Formula, System, Functional, Result
the first transition state in the aqueous cleavage of the Ga-P bond of Ga(OH)2(H2O)-PH2 (a cluster model of GaP) by water, "no further explicit waters, etchant at 1 mol/L, hydrolysis; at this point: 2 H transfers", ωB97M-V/SMD//B3LYP-D4, Wiberg bond index of the Ga–P bond to the leaving group 0.75; IAO atomic charge at the Ga centre 1.17 e; partial charge on the leaving phosphorus from intrinsic atomic orbital analysis -0.05 e
first intermediate on the reaction profile for Ga-P bond breaking in water with HF as the etchant (GaP represented by the Ga(OH)₂(H₂O)-PH₂ cluster), "1 further explicit water, etchant at 1 mol/L, a path on which the metal first binds the new group; at this point: with the bond whole and a new group other than water on the metal", ωB97M-V/SMD//B3LYP-D4, Wiberg bond index of the Ga–P bond to the leaving group 0.96; IAO atomic charge at the Ga centre 1.16 e; partial charge on the leaving phosphorus from intrinsic atomic orbital analysis -0.21 e; Ga–F Wiberg index for the newly created bond 0.55